Relaxed structures from a DFT study of SiCl4 adsorbed on Si-terminated Mo3Si(110) precovered with 4.4 Cl per nm²

They can include metastable forms and reference structures, such as a clean host or a free molecule. Learned potentials proposed many of the starting structures, and made any amorphous part.

A slab (Cl10Mo48Si25), relaxed in rev-vdW-DF2 with the first 32 atoms held:
83
Lattice="11.9807 0 0 -3.9936 11.2955 0 0 0 25" pbc="T T F"
Si 5.99 0 6
Si 9.984 1.412 6
Si 1.997 2.824 6
Si 5.99 4.236 6
Si -1.997 5.648 6
Si 1.997 7.06 6
Si 5.99 8.472 6
Si -1.997 9.884 6
Mo 0.499 0.706 6.865
Mo 3.494 0.706 6.865
Mo -0.499 3.53 6.865
Mo 8.486 3.53 6.865
Mo 4.493 6.354 6.865
Mo 7.488 6.354 6.865
Mo 0.499 9.178 6.865
Mo 3.494 9.178 6.865
Mo 7.987 0.706 7.729
Mo 5.99 2.118 7.729
Mo 3.994 3.53 7.729
Mo 1.997 4.942 7.729
Mo 0 6.354 7.729
Mo -1.997 7.766 7.729
Mo 7.987 9.178 7.729
Mo 5.99 10.589 7.729
Mo 1.498 2.118 8.594
Mo 10.483 2.118 8.594
Mo 6.489 4.942 8.594
Mo 9.485 4.942 8.594
Mo 2.496 7.766 8.594
Mo 5.491 7.766 8.594
Mo -1.498 10.589 8.594
Mo 1.498 10.589 8.594
Si 11.976 0.001 9.442
Si 4.001 1.408 9.438
Si -0.002 4.226 9.435
Si 3.989 5.644 9.428
Si 7.988 7.06 9.423
Si -0.005 8.479 9.442
Si 7.988 2.824 9.453
Si 3.992 9.883 9.453
Mo 9.443 0.621 10.334
Mo 6.53 0.788 10.336
Mo 5.447 3.434 10.338
Mo 2.561 3.606 10.322
Mo 1.44 6.264 10.313
Mo -1.449 6.455 10.33
Mo -2.555 9.091 10.325
Mo 6.534 9.271 10.338
Mo 1.997 0.708 11.088
Mo 10.007 3.549 11.119
Mo 8 4.959 11.142
Mo 5.988 6.352 11.077
Mo 3.984 7.748 11.142
Mo 1.972 9.153 11.127
Mo 0.01 2.126 11.168
Mo -0.007 10.577 11.167
Mo 4.407 1.92 12.123
Mo 7.575 2.294 12.11
Mo 0.462 4.871 12.122
Mo 3.568 5.093 12.09
Mo 8.399 7.592 12.087
Mo 4.41 10.413 12.113
Mo 7.565 10.781 12.12
Mo -0.46 7.837 12.205
Si 6.006 0.034 12.711
Si 9.966 1.376 12.712
Si 2.01 2.87 12.69
Si 6.018 4.205 12.685
Si -1.936 5.691 12.686
Si 1.948 6.997 12.667
Si 5.97 8.498 12.689
Si -2.015 9.856 12.666
Cl 3.192 2.065 14.432
Cl 4.816 4.969 14.404
Cl 7.186 7.72 14.409
Cl -3.174 10.62 14.429
Cl 8.804 2.195 14.451
Cl 3.182 10.528 14.453
Cl -0.459 8.122 15.149
Cl 0.191 4.855 15.64
Cl 2.577 7.14 16.133
Si 0.592 6.748 16.285
Cl -0.027 6.956 18.207

A slab (Cl10Mo48Si25), relaxed in rev-vdW-DF2 with the first 32 atoms held:
83
Lattice="11.9807 0 0 -3.9936 11.2955 0 0 0 25" pbc="T T F"
Si 5.99 0 6
Si 9.984 1.412 6
Si 1.997 2.824 6
Si 5.99 4.236 6
Si -1.997 5.648 6
Si 1.997 7.06 6
Si 5.99 8.472 6
Si -1.997 9.884 6
Mo 0.499 0.706 6.865
Mo 3.494 0.706 6.865
Mo -0.499 3.53 6.865
Mo 8.486 3.53 6.865
Mo 4.493 6.354 6.865
Mo 7.488 6.354 6.865
Mo 0.499 9.178 6.865
Mo 3.494 9.178 6.865
Mo 7.987 0.706 7.729
Mo 5.99 2.118 7.729
Mo 3.994 3.53 7.729
Mo 1.997 4.942 7.729
Mo 0 6.354 7.729
Mo -1.997 7.766 7.729
Mo 7.987 9.178 7.729
Mo 5.99 10.589 7.729
Mo 1.498 2.118 8.594
Mo 10.483 2.118 8.594
Mo 6.489 4.942 8.594
Mo 9.485 4.942 8.594
Mo 2.496 7.766 8.594
Mo 5.491 7.766 8.594
Mo -1.498 10.589 8.594
Mo 1.498 10.589 8.594
Si -0.001 0 9.423
Si 3.998 1.416 9.428
Si 7.989 2.833 9.435
Si 3.986 5.652 9.438
Si 7.992 7.059 9.442
Si 3.999 9.877 9.442
Si -0.001 4.236 9.453
Si 0.002 8.472 9.452
Mo 9.436 0.605 10.33
Mo 6.547 0.796 10.312
Mo 5.426 3.454 10.322
Mo 2.54 3.625 10.338
Mo 1.457 6.272 10.336
Mo -1.456 6.439 10.334
Mo -2.54 9.085 10.338
Mo 6.549 9.265 10.325
Mo 1.999 0.708 11.077
Mo -0.013 2.101 11.142
Mo 9.961 3.511 11.119
Mo 5.989 6.352 11.088
Mo 2.021 9.202 11.127
Mo 0.01 10.607 11.142
Mo 7.977 4.934 11.168
Mo 4.001 7.779 11.167
Mo 4.419 1.967 12.09
Mo 7.525 2.189 12.121
Mo 0.412 4.766 12.11
Mo 3.58 5.139 12.123
Mo 8.409 7.574 12.12
Mo -0.416 7.943 12.113
Mo 7.575 10.764 12.087
Mo 4.453 10.518 12.206
Si 6.039 0.064 12.667
Si 9.923 1.369 12.686
Si 1.969 2.855 12.685
Si 5.977 4.189 12.69
Si -1.979 5.684 12.712
Si 1.981 7.026 12.711
Si 6.009 8.499 12.666
Si -1.976 9.857 12.689
Cl 3.171 2.091 14.404
Cl 4.795 4.995 14.432
Cl 7.168 7.736 14.429
Cl -3.193 10.635 14.409
Cl -0.816 4.864 14.451
Cl 0.811 7.826 14.453
Cl 4.447 10.226 15.146
Cl 7.795 2.196 15.651
Cl 1.411 11.209 16.132
Si 7.39 0.301 16.288
Cl 8.007 0.084 18.209

A slab (Cl10Mo48Si25), relaxed in rev-vdW-DF2 with the first 32 atoms held:
83
Lattice="11.9807 0 0 -3.9936 11.2955 0 0 0 25" pbc="T T F"
Si 5.99 0 6
Si 9.984 1.412 6
Si 1.997 2.824 6
Si 5.99 4.236 6
Si -1.997 5.648 6
Si 1.997 7.06 6
Si 5.99 8.472 6
Si -1.997 9.884 6
Mo 0.499 0.706 6.865
Mo 3.494 0.706 6.865
Mo -0.499 3.53 6.865
Mo 8.486 3.53 6.865
Mo 4.493 6.354 6.865
Mo 7.488 6.354 6.865
Mo 0.499 9.178 6.865
Mo 3.494 9.178 6.865
Mo 7.987 0.706 7.729
Mo 5.99 2.118 7.729
Mo 3.994 3.53 7.729
Mo 1.997 4.942 7.729
Mo 0 6.354 7.729
Mo -1.997 7.766 7.729
Mo 7.987 9.178 7.729
Mo 5.99 10.589 7.729
Mo 1.498 2.118 8.594
Mo 10.483 2.118 8.594
Mo 6.489 4.942 8.594
Mo 9.485 4.942 8.594
Mo 2.496 7.766 8.594
Mo 5.491 7.766 8.594
Mo -1.498 10.589 8.594
Mo 1.498 10.589 8.594
Si 4.001 1.406 9.438
Si 7.992 2.834 9.446
Si -0.005 4.225 9.442
Si 3.986 5.652 9.438
Si 7.988 7.064 9.431
Si -0.008 8.476 9.45
Si 4 9.879 9.449
Si 7.986 11.291 9.432
Mo 9.454 0.61 10.316
Mo 6.543 0.784 10.325
Mo 5.425 3.454 10.324
Mo 2.564 3.602 10.324
Mo 1.444 6.277 10.321
Mo -1.467 6.448 10.318
Mo -2.543 9.089 10.344
Mo 6.536 9.266 10.345
Mo 2.002 0.703 11.085
Mo 5.985 6.356 11.083
Mo 1.996 9.177 11.108
Mo 0 2.105 11.152
Mo 9.983 3.529 11.151
Mo 7.989 4.954 11.155
Mo 3.984 7.763 11.165
Mo 0.009 10.592 11.165
Mo 0.445 4.838 12.048
Mo 4.445 1.952 12.121
Mo 7.539 2.218 12.066
Mo 3.538 5.105 12.12
Mo 8.397 7.577 12.099
Mo -0.425 7.907 12.148
Mo 4.416 10.446 12.148
Mo 7.58 10.776 12.101
Si 6.031 0.036 12.737
Si 9.9 1.343 12.686
Si 1.986 2.869 12.686
Si 5.997 4.199 12.678
Si -1.907 5.71 12.695
Si 1.956 7.021 12.735
Si 5.979 8.506 12.7
Si -1.985 9.848 12.701
Cl 3.195 2.063 14.405
Cl 4.806 4.988 14.404
Cl 7.185 7.718 14.415
Cl -3.198 10.634 14.418
Cl 0.796 7.766 14.513
Cl 3.191 10.563 14.511
Cl -0.783 2.691 15.707
Cl 7.864 2.837 15.651
Cl 9.65 5.593 16.214
Si 9.554 3.582 16.524
Cl 9.496 3.199 18.519

A slab (Cl10Mo48Si25), relaxed in rev-vdW-DF2 with the first 32 atoms held:
83
Lattice="11.9807 0 0 -3.9936 11.2955 0 0 0 25" pbc="T T F"
Si 5.99 0 6
Si 9.984 1.412 6
Si 1.997 2.824 6
Si 5.99 4.236 6
Si -1.997 5.648 6
Si 1.997 7.06 6
Si 5.99 8.472 6
Si -1.997 9.884 6
Mo 0.499 0.706 6.865
Mo 3.494 0.706 6.865
Mo -0.499 3.53 6.865
Mo 8.486 3.53 6.865
Mo 4.493 6.354 6.865
Mo 7.488 6.354 6.865
Mo 0.499 9.178 6.865
Mo 3.494 9.178 6.865
Mo 7.987 0.706 7.729
Mo 5.99 2.118 7.729
Mo 3.994 3.53 7.729
Mo 1.997 4.942 7.729
Mo 0 6.354 7.729
Mo -1.997 7.766 7.729
Mo 7.987 9.178 7.729
Mo 5.99 10.589 7.729
Mo 1.498 2.118 8.594
Mo 10.483 2.118 8.594
Mo 6.489 4.942 8.594
Mo 9.485 4.942 8.594
Mo 2.496 7.766 8.594
Mo 5.491 7.766 8.594
Mo -1.498 10.589 8.594
Mo 1.498 10.589 8.594
Si 0.007 0.001 9.447
Si 4.002 1.409 9.438
Si -0.004 4.228 9.438
Si 4 5.648 9.437
Si 7.992 7.063 9.415
Si -0.012 8.486 9.446
Si 3.994 9.889 9.445
Si 7.987 2.825 9.453
Mo 9.447 0.62 10.33
Mo 6.532 0.789 10.337
Mo 5.452 3.442 10.343
Mo 2.562 3.607 10.32
Mo 1.438 6.267 10.305
Mo -1.46 6.464 10.32
Mo 6.548 9.262 10.312
Mo -2.567 9.08 10.353
Mo 1.997 0.708 11.089
Mo 10.008 3.543 11.117
Mo 8.017 4.971 11.142
Mo 6.012 6.379 11.106
Mo 3.992 7.765 11.125
Mo 1.978 9.159 11.12
Mo 0.01 2.123 11.17
Mo 0 10.584 11.167
Mo 4.404 1.923 12.121
Mo 7.585 2.299 12.11
Mo 0.478 4.874 12.12
Mo 3.575 5.096 12.075
Mo 4.412 10.43 12.092
Mo 7.545 10.748 12.133
Mo 8.33 7.528 12.227
Mo -0.436 7.849 12.2
Si 6.001 0.046 12.713
Si 9.97 1.366 12.715
Si 2.014 2.869 12.693
Si 6.038 4.209 12.685
Si -1.893 5.673 12.662
Si 1.97 6.997 12.653
Si 6.007 8.549 12.663
Si -2.008 9.874 12.658
Cl 3.209 2.086 14.434
Cl 8.81 2.205 14.447
Cl 4.861 4.998 14.386
Cl 3.163 10.533 14.442
Cl -3.148 10.598 14.423
Cl 8.201 7.317 14.623
Cl -0.369 8.21 14.987
Cl 0.118 4.931 15.654
Cl 2.584 7.134 16.116
Si 0.58 6.833 16.221
Cl -0.099 7.181 18.098

A slab (Cl10Mo48Si25), relaxed in rev-vdW-DF2 with the first 32 atoms held:
83
Lattice="11.9807 0 0 -3.9936 11.2955 0 0 0 25" pbc="T T F"
Si 5.99 0 6
Si 9.984 1.412 6
Si 1.997 2.824 6
Si 5.99 4.236 6
Si -1.997 5.648 6
Si 1.997 7.06 6
Si 5.99 8.472 6
Si -1.997 9.884 6
Mo 0.499 0.706 6.865
Mo 3.494 0.706 6.865
Mo -0.499 3.53 6.865
Mo 8.486 3.53 6.865
Mo 4.493 6.354 6.865
Mo 7.488 6.354 6.865
Mo 0.499 9.178 6.865
Mo 3.494 9.178 6.865
Mo 7.987 0.706 7.729
Mo 5.99 2.118 7.729
Mo 3.994 3.53 7.729
Mo 1.997 4.942 7.729
Mo 0 6.354 7.729
Mo -1.997 7.766 7.729
Mo 7.987 9.178 7.729
Mo 5.99 10.589 7.729
Mo 1.498 2.118 8.594
Mo 10.483 2.118 8.594
Mo 6.489 4.942 8.594
Mo 9.485 4.942 8.594
Mo 2.496 7.766 8.594
Mo 5.491 7.766 8.594
Mo -1.498 10.589 8.594
Mo 1.498 10.589 8.594
Si 3.999 1.401 9.436
Si 7.993 2.828 9.449
Si 0.001 4.233 9.423
Si 3.989 5.65 9.439
Si 7.985 7.062 9.438
Si -0.009 8.474 9.443
Si 4.002 9.877 9.443
Si -3.993 11.293 9.447
Mo 9.44 0.615 10.342
Mo 6.557 0.782 10.32
Mo 5.439 3.448 10.325
Mo 2.555 3.615 10.301
Mo 1.441 6.277 10.326
Mo -1.465 6.453 10.32
Mo -2.542 9.09 10.342
Mo 6.534 9.265 10.345
Mo 2.015 0.718 11.12
Mo 0.017 2.128 11.142
Mo 9.998 3.547 11.111
Mo 5.978 6.336 11.094
Mo 1.99 9.161 11.098
Mo 7.988 4.945 11.156
Mo 3.982 7.747 11.162
Mo 0.007 10.581 11.167
Mo 0.434 4.831 12.039
Mo 4.445 2.005 12.067
Mo 7.543 2.279 12.105
Mo 3.545 5.069 12.143
Mo 8.402 7.581 12.096
Mo 4.408 10.393 12.118
Mo 7.584 10.782 12.116
Mo -0.428 7.908 12.152
Si 6.014 0.038 12.687
Si 10.006 1.384 12.691
Si 2.065 2.9 12.671
Si 5.972 4.198 12.724
Si -1.915 5.704 12.696
Si 1.97 7.012 12.727
Si 5.987 8.49 12.703
Si -1.999 9.841 12.711
Cl 8.834 2.163 14.408
Cl 7.187 7.719 14.419
Cl 3.207 10.539 14.428
Cl -3.199 10.64 14.435
Cl 4.798 4.944 14.494
Cl 0.826 7.761 14.504
Cl 3.735 1.262 15.363
Cl 6.421 2.397 16.973
Si 4.752 1.252 17.143
Cl 1.263 10.633 17.605
Cl 3.538 2.016 18.586
